DFT results

DFT-LDA gives a sheet of In2SeS (R3m) (2 layers) (remark: doubtful) an ionization energy of 6.2 eV. HSE06@PBE predicts that the (100) facet of lanthanum silver oxysulfide (#129) (8.1 Å thin film) has an ionization energy of 4.7 eV. DFT (PBEsol) gives a 2D sheet of ordered GeSe$_{0.5}$S$_{0.5}$ an ionization energy of 4.7 eV. DFT (PBE) predicts that the (010) facet of InSb$_{3}$Se$_{2}$Te$_{4}$ (#8) (4.2 Å thin film) has an ionization energy of 5.1 eV.